Computed values

At the r2SCAN+rVV10 level, BaZnAl (Pnma) shows a volume of 25.6 Å3/atom.